compound  case  functional  remark  result
amorphous indium gallium zinc oxide with an atomic ratio of In:Ga:Zn = 3:1:1  In atom (neighbours O at 2.13, 2.16, 2.24, 2.26 and 2.28 Å; H at 1.84 Å; nearest metal Ga at 3.01 Å; 1.84 Å from the defect) at an O vacancy holding one H (charge 0; as H on metal; the missing O was bonded to 3 In; nearest metals In at 2.0 Å, In at 2.1 Å, In at 2.1 Å, Ga at 3.5 Å and In at 3.8 Å)  HSE06 on r2SCAN geometries  a learned potential made the glass; it may ionize in a larger cell; this form is never the stable one in HSE06  site-projected s spin magnetisation (PAW sphere) 0.005 electrons; atomic p spin population (PAW sphere) 0.007 electrons; l = 2 spin population in the atom's PAW augmentation sphere 0.004 electrons
gaseous InMe2(tBu)  name: (tert-butyl)dimethylindium  binary-encounter-Bethe (BEB) theory on Hartree-Fock orbitals with an ωB97M-V threshold  not checked against measurements  ⟨σ_ion v⟩ for Maxwellian electrons at kT_e = 2 eV 6.9e-16 m³/s; ⟨σ_ion v⟩ for Maxwellian electrons at kT_e = 3 eV 4.7e-15 m³/s; ⟨σ_ion v⟩ for Maxwellian electrons at kT_e = 5 eV 2.8e-14 m³/s; ⟨σ_ion v⟩ for Maxwellian electrons at kT_e = 10 eV 1.5e-13 m³/s